First-principles data

compound, symmetry, case, theory, DOS within ~0.2 eV of EF [states/eV per atom], degree of spin polarisation around EF [%], highest spin magnetic moment among all atomic sites [μB], strain energy per atom [meV atom⁻¹], tension-positive uniaxial stress [GPa]
Ni5Pt, Cmmm, "ε_[001] = -2%, uniaxial", PBE, 1.638, -74.95, 0.685, 2.405, -3.010